DFT results

Q: What does LAK on r2SCAN geometries give for an O atom (bonded to 2 Ga and 1 Zn; to 1 Ga and 3 Zn without the defect; 2.73 Å from the defect) at interstitial H (charge -1; as H on metal; nearest metals Ga at 1.5 Å, Ga at 2.5 Å, Ga at 2.6 Å, Zn at 3.2 Å and Ga at 3.4 Å) in a-InGaZnO4 (low density, 5.53 g/cc) (remark: such values missed their lab check; a learned potential made the glass; usually not the lowest form at this charge; includes a lasting rearrangement of the glass)?
A: The ¹⁷O QCC (C_Q) is 2.40 MHz.